Calculated properties

Compound; Symmetry; Case; Method; Result
Mg2SrBaO8; C2; 2/2 superlattice; DFT-HSE06; "density 4.313 g/cm³; mean distance to the nearest neighbour 1.756 Å; lattice constant a 6.547 Å; lattice constant b 3.884 Å; lattice constant c 24.34 Å; β of the conventional cell 92.45 °"
LiSePS; Pm; -; DFT-PBEsol; mean distance from P to its nearest neighbour 2.072 Å